Computed values

r²SCAN-D4//ωB97X-D3(BJ) gives gaseous CClBrI (name: bromochloroiodomethyl radical) an adiabatic ionisation potential (AIP) of 7.72 eV.
PBE0-D3(BJ) predicts that gaseous MoO2 has a permanent dipole moment of 4.49 D, a HOMO energy of -6.67 eV, a theoretical HOMO-LUMO gap of 3.11 eV, a zero-point vibrational energy (ZPVE) of 13.7 kJ mol⁻¹ and a S⦵ at 298 K of 276 J/(mol K).
ωB97M-V//ωB97X-D3(BJ) gives the electron-impact fragmentation of Sb(CF₃)Cl₂ gas into the positive ion SbCl₂⁺ and the negative ion CF₃⁻ (remark: not checked against measurements) a minimum energy thermochemically required for the reaction at 0 K of 8.80 eV.
ωB97M-V//ωB97X-D3(BJ) gives the bimolecular gas-phase exchange WF₆ + Zn(C₂H₅)₂ → W(C₂H₅)F₅ + Zn(C₂H₅)F (remark: not checked against measurements) an enthalpy of activation at 298 K (singlet pathway, from separated reactants) of 58.3 kJ mol⁻¹.
ωB97M-V//ωB97X-D3(BJ) gives the gas-phase dissociative electron attachment e⁻ + ZnCl(StBu) → Zn(StBu) + Cl⁻ (remark: not checked against measurements) a minimum energy thermochemically required for the reaction at 0 K of 0.95 eV.
RPBE//r²SCAN+rVV10 gives the etch step *InF2 + *O + HF(g) + HF(g) → *InF2-F + *O-H + HF(g) (HF splitting its H-F bond over InF2 and O, with a second HF as the proton's relay) on fluorinated C-type (bixbyite) In₂O₃(111) with 3.4 μ-F per nm² (1.78 nm² supercell) (remark: not checked against measurements) a simultaneous adsorption energy of both reactant molecules (below zero when bound) of -0.69 eV, an overall reaction energy (isolated reactants to isolated products) of -0.43 eV, a reaction energy ΔEr (free reactants to adsorbed products, desorption excluded) of -0.89 eV and a desorption energy E_des of the volatile product of 0.46 eV.
rev-vdW-DF2 gives CH₃O_ads → CH₃_ads + O_ads on silicon-terminated NbSi₂(101̄2) (remark: this method missed its lab check; a structure isn't fully relaxed; the surface itself rearranges) an activation energy from the adsorbed reactant of 1.38 eV.
ωB97M(2)//PBE0-D3(BJ) predicts that the gas-phase reaction ZrCl3(NH2) → ZrCl3 + NH2 (remark: not checked against measurements) has a BDE_298 of 416.4 kJ mol⁻¹.
rev-vdW-DF2 predicts that AlH adsorbed on Pt(111) has a minimum adsorbate–surface Al–Pt distance of 2.46 Å and an Al–H bond distance in the adsorbate of 1.58 Å.
ωB97M-V//ωB97X-D3(BJ) predicts that the unimolecular decomposition B(CF₃)Cl₂⁻ → Cl⁻ + B(CF₃)Cl in vacuum (remark: not checked against measurements) has a dissociation energy D_0 of 2.75 eV.
PBEsol on HSE06 geometries predicts that an oxygen divacancy (V_O–V_O) in o-hafnium oxide (#29) (charge -1, spin 1/2, on the O site with 4 Hf at a mean 2.18 Å and the O site with 4 Hf at a mean 2.18 Å, about C1 symmetry, nucleus: Hf with 5 O at 2.10 to 2.23 Å, with the most spin) (remark: hardly checked against measurements for such a metal; this charge is never the stable one; the electron may be partly the host's own; the orbital term is left out, and may be large; the isotropic part lacks core polarization) has an isotropic hyperfine coupling constant of ¹⁷⁷Hf of -8.47 MHz and a dipolar ¹⁷⁷Hf hyperfine coupling constant T (A∥ = a_iso + 2T) of -5.74 MHz.
RPBE on rescaled r²SCAN geometries gives an isolated 0.75 nm thick (110) slab of CoSi₂ (cobalt disilicide) (#225) (4 atomic layers thick, top surface covered by an ordered nitrogen overlayer at 5 atoms nm⁻², T = 300 K, current ∥ [11̄0]) (remark: not checked against measurements) a ballistic conductance per width G/W at -0.2 eV relative to the Fermi level of 5.20 G₀/nm, a ballistic conductance per width G/W at -0.1 eV relative to the Fermi level of 5.59 G₀/nm, a ballistic conductance per width G/W at +0.1 eV relative to the Fermi level of 5.92 G₀/nm and a ballistic conductance per width G/W at +0.2 eV relative to the Fermi level of 4.94 G₀/nm.
DFT-r2SCAN predicts that an O atom (bonded to 1 In and 2 Ga; 3.93 Å from the defect) at interstitial H (charge -1; as a hydroxyl; nearest metals Zn at 2.5 Å, Zn at 2.5 Å, Zn at 2.5 Å, Ga at 3.2 Å and Ga at 3.2 Å) in a-InGaZnO (In:Ga:Zn = 1:2:1) (remark: not checked against measurements; a learned potential made the glass; metals trap two of the electrons, and in HSE06 such forms are almost never as stable as charge +1; includes a lasting rearrangement of the glass; without the cell's charged background, about 0.2 eV higher per unit of positive charge; with the core hole its sign may differ) has an initial-state oxygen 1s core-electron binding energy minus its mean value in the film without defects of 0.23 eV and a defect-induced initial-state shift in the O 1s binding energy of the same atom of 0.15 eV.
DFT-r2SCAN gives the Si PKA in Si₃N₄ (silicon nitride) (β-Si₃N₄ crystal structure, CN = 4 (N), 182-atom box at 0 K, [-0.11 -0.13 0.24 1] recoil, 23° from a direct hit on a bonded neighbour, N atom 1.6 Å downrange at a lateral offset of 0.7 Å, single run with E_PKA = 56.3 eV) (remark: not checked against measurements) a stored defect energy after relaxation of 10.37 eV.
ωB97M-V//r²SCAN+rVV10 predicts that an inhibitor layer of butanethiol (bound by BuSH + OH* → C4H9S* + H2O) on amorphous Ta₂O₅ surface with an OH density of 4.7 nm⁻² (1.27 nm² surface unit cell) (remark: r2SCAN+rVV10 missed its lab check on layers' densities and losses; one patch of a glass that a learned potential made; the slab has a lower form) has a reaction energy per molecule for raising the grafting density from 0 to 0.8 nm⁻² of -0.22 eV, a reaction energy per molecule for raising the grafting density from 0.8 to 1.6 nm⁻² of -0.09 eV and a reaction energy per molecule for raising the grafting density from 1.6 to 2.4 nm⁻² of 0.12 eV.
rev-vdW-DF2 gives surface-bound SiCl on the Ni-terminated (100) plane of delta-phase Ni₂Si (unit-cell axes b < a < c) (1.05 nm² surface supercell) (remark: lies above a mixture of thinner and denser layers in rev-vdW-DF2) a φ (coverage 2.9 nm⁻²) of 5.47 eV, a Δq_Bader per adsorbate (mean, negative for electron gain) at 2.9 nm⁻² of 0.22 e, a φ (coverage 3.8 nm⁻²) of 5.46 eV and a Δq_Bader per adsorbate (mean, negative for electron gain) at 3.8 nm⁻² of 0.27 e.
DFT-r2SCAN gives an O atom (bonded to 1 In and 3 Zn; 2.79 Å from the defect) at an O vacancy holding one H (charge +1; as H on metal; the missing O was bonded to 3 Ga and 1 Zn; nearest metals Ga at 2.1 Å, Zn at 2.2 Å, Ga at 2.4 Å, Ga at 2.5 Å and Ga at 3.1 Å) in low-density a-InGaZnO₄ model with ρ = 5.53 g·cm⁻³ (remark: such values missed their lab check; a learned potential made the glass; the structure isn't a minimum in HSE06) a C_Q(¹⁷O) of -2.09 MHz and an asymmetry ηQ of the quadrupole coupling tensor of 0.32.
rev-vdW-DF2 predicts that adsorbed SiI₂CH₃ on Si-terminated C54-TiSi₂(111) has a q_Bader(ads) of -0.37 e, a ΔΦ_ads at an area of 1.36 nm² per adsorbate of 0.21 eV and an ω_max of the adsorbate (harmonic) of 3034 1/cm.
optB88-vdW//rev-vdW-DF2 predicts that the elementary step MoOI₂* + * → MoOI* + I* on Mo(321) (remark: the same calculation in rev-vdW-DF2 missed its lab check; a bond is so stretched that an adsorbate may be little more than its pieces) has an activation energy from the adsorbed reactant of 0.04 eV.
optB88-vdW//rev-vdW-DF2 predicts that the reaction Al(CH3CH(CH2)CH3)2(CH2CHCH2)* → Al(CH3CH(CH2)CH3)(CH2CHCH2)* + CH3CH(CH2)CH3* on Al/Rh-terminated RhAl(110) (remark: the same calculation in rev-vdW-DF2 missed its lab check; a bond is so stretched that an adsorbate may be little more than its pieces; no saddle was found on the path) has an E_max(proposed path) − E(adsorbed reactant) of 0.24 eV.
DFT-r2SCAN predicts that Cu (copper) (#225) has an unrelaxed bulk modulus (homogeneous strain, fixed internal coordinates) of 162 GPa.
B3LYP-D4/C-PCM with no outer waters predicts that SeO₂(OH)⁻ (aq) (trigonal-pyramidal shape, multiplicity 1) has a highest harmonic vibrational frequency of 3729 1/cm.
DFT-PBEsol predicts that wurtzite Al₀.₆₇Sc₀.₃₃N doped with 12.5% Lu on the cation sites (zero stress, one Al₂₆Sc₁₆Lu₆N₄₈ special quasirandom structure (SQS), single-domain) (remark: the same calculation in r2SCAN+rVV10 missed its lab check) has a piezoelectric strain constant d33 of 57.6 pm/V, a piezoelectric strain constant d31 of -20.3 pm/V, a piezoelectric strain constant d15 of -1.9 pm/V and a d33,f piezo coefficient of a clamped thin film (c-axis direction) of 21.52 pm/V.
r²SCAN-D4//ωB97X-D3(BJ) predicts that the process e⁻ + Be(OH)₂ → Be(OH)⁻ + OH (DEA, gas phase) (remark: not checked against measurements) has a minimum energy thermochemically required for the reaction at 0 K of 5.02 eV.